Calculated properties

VNiGa (#194), (11-20) face, 8.2 Å film by WC → work function φ 4.96 eV
VSnS4 (#12), atomically thin sheet, 2 layers by rVV10 → ⟨d_NN⟩ 2.411 angstrom, vertical height h between the lowest and highest atoms 8.592 angstrom, average interlayer spacing 5.637 angstrom
MgCu2SiS4 (#121), (100) face, 13.4 Å film by DFT-r2SCAN → electron affinity 4.37 eV
CsFeI4 (#14) by DFT-HSE06 (remark: not the ground state) → calculated widest DOS gap near the Fermi level E_F 2.056 eV, calculated E_LUMO − E_HOMO 2.056 eV, highest spin magnetic moment among all atomic sites 3.846 μ_B